monoclinic magnesium zinc molybdenum oxide MgZnMo₂O₈ in P2; PET-OMAD-S (machine-learned potential); E_mix (ref. ZnMoO₄ and MgMoO₄, both P2/c) -0.492 meV atom⁻¹